Simulation summary

Q: What does ωB97M-V/SMD//B3LYP-D4 give for the second transition state of F⁻ attack on the ScN model cluster ScCl₂(H₂O)-NHSc(OH)₂(H₂O) in aqueous solution (Sc–N cleavage pathway) (3 further explicit waters, etchant at 1 mol/L, a path on which the metal first binds the new group; at this point: Sc-N breaks and H transfer)?
A: The Sc(central)–N(leaving) Wiberg index is 0.18, the IAO atomic charge at the Sc centre is 1.20 e and the partial charge on the leaving nitrogen from intrinsic atomic orbital analysis is -0.95 e.